Simulation summary

Task: estimate the RPBE//r²SCAN+rVV10 result for a neutral Sb atom on N's site in H-covered AlN(0001)-2×2 with N adatoms (1.00 nm² cell) (remark: r2SCAN+rVV10 missed its lab check; includes a rearrangement of the surface).
Answer: segregation energy from the sixth atomic layer to an adatom's place (negative if favourable) -7.58 eV, segregation energy from the sixth atomic layer to the second atomic layer (negative if favourable) -7.67 eV and segregation energy from the sixth atomic layer to the fourth atomic layer (negative if favourable) -0.69 eV

Task: estimate the r²SCAN+rVV10 result for a neutral Ga atom on Ge's site in 2×2 adatom structure of clean Ge(111) (1.66 nm² cell) (remark: this method missed its lab check; may include the trapping of the dopant's carrier).
Answer: segregation energy from the sixth atomic layer to an adatom's place (negative if favourable) -0.15 eV, segregation energy from the sixth atomic layer to the top atomic layer (a site that bears an adatom) (negative if favourable) -0.02 eV, segregation energy from the sixth atomic layer to the top atomic layer (a threefold site) (negative if favourable) -0.04 eV, segregation energy from the sixth atomic layer to the second atomic layer (negative if favourable) 0.04 eV and segregation energy from the sixth atomic layer to the third atomic layer (negative if favourable) -0.16 eV

Task: estimate the rev-vdW-DF2//r²SCAN+rVV10 result for a neutral Sn atom on Ga's site in clean Ga-adatom GaN(000-1)-(2×2) surface (1.05 nm² cell) (remark: r2SCAN+rVV10 missed its lab check; the polar slab has an unscreened field; the reference has a trapped carrier, so it depends on that one's depth).
Answer: segregation energy from the sixth atomic layer to an adatom's place (negative if favourable) -1.53 eV, segregation energy from the sixth atomic layer to the second atomic layer (negative if favourable) -0.70 eV and segregation energy from the sixth atomic layer to the fourth atomic layer (negative if favourable) -0.24 eV